DFT results

[r²SCAN] tetragonal Hf0.5Zr0.5O2:La,P (P42/nmc, 9.38% La and 9.38% P relative to all cations), zero external stress, random alloy modelled by one Hf13Zr13La3P3O64 SQS (remark: the same calculation in r2SCAN+rVV10 missed its lab check; the tetragonal cell is distorted, and is tetragonal only on average): energy relative to the m-phase = -123.9 meV per formula unit